DFT results

compound, system, method, remark, result
the aqueous cleavage of the Si-N bond of SiCl(OH)2-NHSiH3 (a cluster model of nitride with leftover Cl) by acid hydrolysis with H3O⁺, "3 further explicit waters, etchant at 1 mol/L, associative path", LC-ωPBE-D3(BJ)/SMD//B3LYP-D4, this method missed its lab check; the change with temperature is unreliable; ωB97M-V's Si-N barriers are far below those from measured etch rates, log10(k_Eyring/s⁻¹) per bond at 80 °C with 1 mol/L etchant 2.8; log10(k_Eyring/s⁻¹) per bond at 160 °C with 1 mol/L etchant 2.8
hydrolytic cleavage of the gallium–arsenic bond of the GaAs model compound Ga(OH)2(H2O)-AsH2 by H3O⁺ in aqueous acid, "6 further explicit waters, etchant at 1 mol/L, hydrolysis", LC-ωPBE-D3(BJ)/SMD//B3LYP-D4, "this method missed its lab check; the change with temperature is unreliable; the metal has fewer neighbors than in many solids, so may react far more easily than its film; the metal may hold too few waters; ωB97M-V's barriers on metals are below measured ones", log10(k_Eyring/s⁻¹) per bond at 80 °C with 1 mol/L etchant 2.7; log10(k_Eyring/s⁻¹) per bond at 160 °C with 1 mol/L etchant 4.1
Si–O bond cleavage in Si(OH)2F-OSi(OH)3 (a cluster model of SiO2) by H2SO4 in aqueous solution, "3 further explicit waters, etchant at 1 mol/L, its parts already together, associative path", PBE0-D3(BJ)/SMD//B3LYP-D4, this method missed its lab check; the change with temperature is unreliable, common logarithm of the transition-state theory (TST) rate per bond per second with 1 molar pre-associated etchant at 80 °C 0.5; common logarithm of the transition-state theory (TST) rate per bond per second with 1 molar pre-associated etchant at 160 °C 0.7
"the aqueous cleavage of the Si-O bond of Si(OH)-O at a corner of the prism Si6O9, on the edge between its two triangles, whose other corners bear H (a cluster model of SiO2) by acid hydrolysis with H3O⁺", "3 further explicit waters, etchant at 1 mol/L, associative path", PBE0-D3(BJ)/SMD//B3LYP-D4, "this method missed its lab check; the change with temperature is unreliable; probably too high, as the hydronium must stay beside the bond", log10(k_Eyring/s⁻¹) per bond at 80 °C with 1 mol/L etchant -3.5; log10(k_Eyring/s⁻¹) per bond at 160 °C with 1 mol/L etchant -2.1
splitting of the silicon–hydrogen bond of Si(OSiH3)(SiH3)2–H (a cluster mimicking the native oxide film on silicon) by OH⁻ in water, "3 further explicit waters, etchant at 1 mol/L, associative path", LC-ωPBE-D3(BJ)/SMD//B3LYP-D4, "this method missed its lab check; the change with temperature is unreliable; rough, as its top isn't a saddle", log10(k_Eyring/s⁻¹) per bond at 80 °C with 1 mol/L etchant 4.7
hydrolysis of the B-O bond in B(OH)2-OSi(OH)3 (a borosilicate glass cluster model) by water in aqueous solution, "3 further explicit waters, in pure water, associative path", LC-ωPBE-D3(BJ)/SMD//B3LYP-D4, this method missed its lab check; the change with temperature is unreliable, log10 of the Eyring rate constant per bond (s⁻¹) in pure water at 80 °C 3.9; log10 of the Eyring rate constant per bond (s⁻¹) in pure water at 160 °C 3.8
oxidative attack of aqueous HO2⁻ on the Ge–Si bond of the GeH2(SiH3)–SiH3 cluster model of SiGe, "2 further explicit waters, etchant at 1 mol/L, multistep oxidation", DLPNO-CCSD(T)/CBS//B3LYP-D4 plus ωB97M-V/SMD solvation, this method missed its lab check; the change with temperature is unreliable; ωB97M-V's barriers for Ge and SiGe are far above those from measured etch rates, log10(k_Eyring/s⁻¹) per bond at 80 °C with 1 mol/L etchant 5.6
the aqueous cleavage of the Si-Si bond of SiH(SiH3)2-SiH3 (a cluster model of silicon) by HF, "3 further explicit waters, etchant at 1 mol/L, direct path with no adduct", DLPNO-CCSD(T)/CBS//B3LYP-D4 plus ωB97M-V/SMD solvation, this method missed its lab check; the change with temperature is unreliable, log10(k_Eyring/s⁻¹) per bond at 80 °C with 1 mol/L etchant -8.4
the aqueous cleavage of the Si-Ge bond of Si(GeH3)2F-GeH3 (a cluster model of SiGe) by HF, "3 further explicit waters, etchant at 1 mol/L, associative path", PBE0-D3(BJ)/SMD//B3LYP-D4, this method missed its lab check; the change with temperature is unreliable; ωB97M-V's barriers for Ge and SiGe are far above those from measured etch rates, log10(k_Eyring/s⁻¹) per bond at 80 °C with 1 mol/L etchant -1.1
ethylenediamine-promoted aqueous Si-Si hydrolysis in SiH(SiH3)2-SiH3 (Si cluster model), "3 further explicit waters, etchant at 1 mol/L, associative path", LC-ωPBE-D3(BJ)/SMD//B3LYP-D4, this method missed its lab check; the change with temperature is unreliable, log10(k_Eyring/s⁻¹) per bond at 80 °C with 1 mol/L etchant -1.5
the aqueous cleavage of the Ge-O bond of Ge(OH)3-OSiH3 (a cluster model of SiGe's oxide) by acid hydrolysis with H3O⁺, "3 further explicit waters, etchant at 1 mol/L, associative path", ωB97M-V/C-PCM//B3LYP-D4, "this method missed its lab check; the change with temperature is unreliable; probably too high, as the hydronium must stay beside the bond", log10(k_Eyring/s⁻¹) per bond at 80 °C with 1 mol/L etchant 2.2; log10(k_Eyring/s⁻¹) per bond at 160 °C with 1 mol/L etchant 2.2
aqueous cleavage of the Ge-S bond of Ge(OH)3-SGeH3 (a cluster model of sulfur-passivated germanium) by OH⁻, "3 further explicit waters, etchant at 1 mol/L, associative path", r²SCAN-D4/SMD//B3LYP-D4, this method missed its lab check; the change with temperature is unreliable, log10(k_Eyring/s⁻¹) per bond at 80 °C with 1 mol/L etchant 6.2
"GeH2(GeH3)-GeH3 + CH3COOOH reaction (aqueous Ge-Ge oxidation, cluster model of Ge)", "3 further explicit waters, etchant at 1 mol/L, one-step oxidation", r²SCAN-D4/SMD//B3LYP-D4, "this method missed its lab check; the change with temperature is unreliable; B3LYP-D4 and ωB97M-V disagree, so the saddle may be misplaced; ωB97M-V's barriers for Ge and SiGe are far above those from measured etch rates", log10(k_Eyring/s⁻¹) per bond at 80 °C with 1 mol/L etchant -3.1
aqueous cleavage of the Si-H bond of Si(SiH3)(NH2)(OH)-H (a cluster model of silicon with nitrogen) by F⁻, "3 further explicit waters, etchant at 1 mol/L, associative path", PBE0-D3(BJ)/SMD//B3LYP-D4, this method missed its lab check; the change with temperature is unreliable, log10(k_Eyring/s⁻¹) per bond at 80 °C with 1 mol/L etchant 0.9
neutral aqueous hydrolysis of YCl2(H2O)–OY(OH)2(H2O) (a cluster mimicking Y2O3) at the Y–O bond, "3 further explicit waters, in pure water, hydrolysis", r²SCAN-D4/SMD//B3LYP-D4, "this method missed its lab check; the change with temperature is unreliable; the metal has fewer neighbors than in many solids, so may react far more easily than its film; the metal may hold too few waters; ωB97M-V's barriers on metals are below measured ones; forms with a further bridge, which can be much lower, were left out", log10 of the Eyring rate constant per bond (s⁻¹) in pure water at 80 °C 7.9; log10 of the Eyring rate constant per bond (s⁻¹) in pure water at 160 °C 9.0
the aqueous cleavage of the Si-O bond of Si(OH)2-O in the ring Si(OH)2O(SiH2O)3 (a cluster model of SiO2) by F⁻, "3 further explicit waters, etchant at 1 mol/L, associative path", PBE0-D3(BJ)/SMD//B3LYP-D4, this method missed its lab check; the change with temperature is unreliable, log10(k_Eyring/s⁻¹) per bond at 80 °C with 1 mol/L etchant 2.0